Calculated properties

compound, symmetry, system, method, remark, result
Nb3V3Fe2, Fmmm, Fmmm order with 50% unlike pairs, PET-OMat-S (machine-learned potential), -, energy relative to the Fmmm ordering with 75% unlike pairs -16.18 meV atom⁻¹
TiCu4, I4/m, -, HSE06, -, calculated energy band gap 0.00 eV
RuRh₄Si₅, Cmmm, -, PET-OMat-S (machine-learned potential), -, mean atomic volume 13.1 A^3/atom
LaAu₂Li₂, I4/mmm, +0.8% biaxial strain in the (001) plane, TM, -, electronic density of states near the Fermi level (within about 0.2 eV) 0.470 states/eV per atom; E(ε) − E(0) 0.528 meV atom⁻¹; half-trace of the in-plane stress tensor (compression negative) 0.684 GPa
Cu2HgAl2S5, P1, Cm order with 37% unlike pairs, MACE-MPA-0 (machine-learned potential), doubtful: it relaxed to a cell whose proportions differ from the given one's by over 8%, energy relative to the Cm ordering with 68% unlike pairs 87.75 meV atom⁻¹
Al4Ti3C6, R-3m, -, SevenNet-l3i5 (machine-learned potential), without LO-TO splitting, highest optical phonon frequency at Γ 846 1/cm
Mn₈CoNi₃Al₄, P-43m, -, PBEsol, doubtful, calculated energy band gap 0.00 eV
MgSnS₂, Pmm2, -, PBEsol, -, mean atomic volume 20.9 A^3/atom
Mg₄LaGa₃, P4/mmm, -, r2SCAN, -, electronic density of states near the Fermi level (within about 0.2 eV) 0.351 states/eV per atom; Hill-averaged shear modulus GH 39.40 GPa; Young's modulus (Voigt–Reuss–Hill average) 95.18 GPa; elastic stiffness constant C11 101.7 GPa; elastic stiffness constant C12 31.55 GPa; elastic stiffness constant C13 29.19 GPa
Nb₆Mo, R-3, -, PET-OMAD-S (machine-learned potential), -, lowest optical-branch frequency at the BZ center (negative for an imaginary mode) 111.3 1/cm
Pt₇Ag, Fm-3m, -, MACE-MPA-0 (machine-learned potential), -, Hill-averaged shear modulus GH 58.99 GPa; Young's modulus (Voigt–Reuss–Hill average) 162.8 GPa; elastic stiffness constant C11 277.2 GPa; elastic stiffness constant C12 201.2 GPa; elastic stiffness constant C44 79.17 GPa; Poisson's ratio νH in the Hill approximation 0.380
Mn₂NbVO₈, P2/m, -, HSE06, -, calculated energy band gap 0.00 eV
C₁₀H₁₀Br₄, P2₁/c, at 4 GPa, r2SCAN+D3(BJ), -, lowest optical-branch frequency at the BZ center (negative for an imaginary mode) 39.92 1/cm
BaSrSb2O6, Cm, -, HSE06, -, threshold energy for strong absorption (10 per micrometer) 2.684 eV; 589 nm reflectivity 19.51 %; index of refraction n for 589 nm light 2.582; k at 589 nm 0.000; index of refraction n for 193 nm light 2.065; k at 193 nm 0.487
CaIn₂O₄, Fd-3m, -, MACE-MPA-0 (machine-learned potential), -, formation energy -2.15 eV/atom
SrRh₂O₆, P-31m, -, TM, -, spin polarization P close to the Fermi level 25.48 %; max. atomic spin moment ms 0.513 μ_B
MgPbBi2, P4/mmm, -, optB88-vdW, -, mean atomic volume 30.4 A^3/atom
V₃S₂Se₄, P3m1, -, r2SCAN+D3(BJ), -, electronic density of states near the Fermi level (within about 0.2 eV) 0.122 states/eV per atom; spin polarization P close to the Fermi level 20.44 %; max. atomic spin moment ms 1.101 μ_B
HfTi₄N, C2/c, +1.2% biaxial strain in the (010) plane, PBEsol, -, electronic density of states near the Fermi level (within about 0.4 eV) 0.950 states/eV per atom; E(ε) − E(0) 2.648 meV atom⁻¹; half-trace of the in-plane stress tensor (compression negative) 2.576 GPa
InBi, P4/nmm, -3.6% biaxial strain in the (100) plane, r2SCAN, doubtful, mean Fermi velocity ⟨vF⟩ 6.173 10⁵ m/s; E(ε) − E(0) 10.68 meV atom⁻¹
Au₂Co₂TeO₆, C2/m, on the lattice of Ag2Co2TeO6, OFR2, doubtful: the gap is so narrow that the bands may be crossed or inverted, calculated energy band gap 0.10 eV
C₁₂H₁₀CuN₁₂, P-1, -1.5% biaxial strain in the (001) plane, r2SCAN+D3(BJ), -, calculated energy band gap 1.87 eV
Hf₃RhFe₂Al₃, P-62m, -, PBEsol, without LO-TO splitting, highest optical phonon frequency at Γ 355 1/cm
Rh2NiAgAl4, Amm2, at 10 GPa, LDA, -, electronic density of states near the Fermi level (within about 0.2 eV) 0.396 states/eV per atom